Calculated properties

Within rev-vdW-DF2, the surface species SiH<sub>2</sub>N(C(CH<sub>3</sub>)(NCH<sub>3</sub>))(CH<sub>3</sub>) on Si-terminated CoSi<sub>2</sub>(111) (remark: this method missed its lab check) is found to have a formation energy referenced to gas-phase CH<sub>4</sub>, NH<sub>3</sub>, SiH<sub>4</sub> and H<sub>2</sub> of 1.95 eV.